Calculated properties

compound, space group, functional, calculated largest energy gap near the Fermi level [eV], calculated HOMO-LUMO gap [eV]
TlCdF2Cl, P4mm, HSE, 3.651, 3.651